{"compound": "ordered Hf0.4Zr0.6O2", "space_group": "I4/mmm, no. 139", "method": "PW91", "remark": "doubtful: it includes the strain energy of another functional's geometry", "E_form [eV per atom]": -3.49}
{"compound": "MgPbSSe", "space_group": "R3m, no. 160", "method": "PET-OMAD-S (machine-learned potential)", "E_form [eV per atom]": -0.92}
{"compound": "BaCoOSe", "space_group": "Cmcm, no. 63", "method": "LDA", "remark": "doubtful: it includes the strain energy of another functional's geometry", "E_form [eV per atom]": -1.47}
{"compound": "PbCaHf2O6", "space_group": "P4/mmm, no. 123", "method": "r²SCAN", "remark": "doubtful", "E_form [eV per atom]": -3.10}